Nb3MoN4 (Pmm2) (uniaxial [010] strain of +3%) was studied in optB88-vdW, where its density of states N(E) averaged over approximately E_F ± 0.2 eV equals 0.302 states/eV per atom.